- TaNi₄Cu (F4̄3m, cubic): PBEsol+DMFT largest lasting moment of a d shell in the paramagnet 0.078 μB, largest instantaneous moment of a d shell 1.020 μB
- Y₃IrO₇ (C222₁, orthorhombic): DFT-PBEsol (remark: not the ground state) lattice constant a 7.370 Å, lattice constant b 10.39 Å, lattice constant c 7.329 Å, density 6.754 g/cm³, mean distance to the nearest neighbour 2.081 Å, mean distance from Ir to its 6 nearest neighbours 1.969 Å